Simulation summary

Task: estimate the r2SCAN+rVV10 result for the reaction 1/2 Br2(g) → Br(surface) on initially bare GaAs(110), after adsorbing 11.8 Br per nm² (1.35 nm² cell) (remark: this method missed its lab check on metals; a rebuilt layer, which a real surface needn't reach).
Answer: coverage-averaged reaction energy, 0 → this coverage -1.39 eV and mean ΔE_rxn from 8.9 nm⁻² up to this coverage -1.01 eV